First-principles data

LAK on r2SCAN geometries predicts that an O atom (bonded to 2 In and 1 Zn; 1.92 Å from the defect) at interstitial H (charge +1; as a hydroxyl; nearest metals Zn at 2.3 Å, In at 2.7 Å, In at 2.7 Å, In at 2.8 Å and Zn at 3.0 Å) in melt-quenched amorphous InGaZnO4 (quench rate 3 K/ps) (remark: such values missed their lab check; a learned potential made the glass) has a quadrupole coupling C_Q of ¹⁷O of 4.11 MHz.